Calculated properties

Lu3ThV4O12 (Pm) by r²SCAN => elastic shear modulus 78 GPa, Young's modulus (Y) 207 GPa
orthorhombic Be1 O3 Si1 (No. 72), chlorine interstitial defect by the study of a defect (r2SCAN, against HSE06's band edges) => formation energy of the defect with the Fermi level at mid-gap, under growth conditions that favour it 4.18 eV, E_f(Cl_i) at E_F = E_VBM + E_g/2 with μ_Cl at its elemental value 2.98 eV